crystal  system  method  remark  result
interstitial O near the interface of SiO2 on 4H-SiC(11-20)  0.8 Å into the amorphous SiO2 from interface 1, bonded to 2 Si at charge +1, bonded to 2 Si at charge -2  TASK  one site in one model; its rebonding leaves an atom further out short of a bond; the defect moves or rebonds away from this site; not converged with the cell's size; its depth differs with its charge; the same calculation in HSE06 missed its lab check  transition level above valence band of 4H-SiC (-1/-2) 1.22 eV
C dangling bond (backed by three Si) with added OH near the interface of Al2O3 on 4H-SiC(0001)  1.1 Å into the 4H-SiC from interface 2, the C face, (000-1), of 4H-SiC against Al2O3  TASK  one site in one model; a lower structure may be missing; the passivant also bonds to other atoms; the passivant doesn't stay bonded at the defect; the defect moves or rebonds away from this site; its depth differs with its charge; the same calculation in HSE06 missed its lab check  transition level above valence band of 4H-SiC (+1/0) 0.22 eV